Simulation summary

Within HSE06 hybrid DFT, the Rb2PdF6 (111) surface in No. 225 (19.8 Å film) is found to have an electron affinity of 3.91 eV. Within r2SCAN meta-GGA, a sheet of HfZrS2Te2 is found to have an electron affinity of 4.94 eV. Within DFT (PBEsol), the MgZnS2 (110) surface in No. 122 (5.9 Å film) is found to have an electron affinity of 3.28 eV. Within HSE06 hybrid DFT, the Cu2GeSe3 (100) surface in No. 36 (11.7 Å film) is found to have an electron affinity of 4.01 eV. Within N12, the (11-20) surface of KCdSbCl6 in P312 (10.3 Å film) is found to have an electron affinity of 3.59 eV. Within HISS, the RbAgH2Br4 (100) surface in No. 23 (9.2 Å film) is found to have an electron affinity of 2.63 eV. The (100) surface of SrZn2As2 in I4/mmm (8.0 Å film) was studied in HSE06 hybrid DFT, where its electron affinity equals 3.44 eV. A sheet of WO2Cl2 in No. 9 (2 layers) was studied in HSE06 hybrid DFT, where its electron affinity equals 5.68 eV.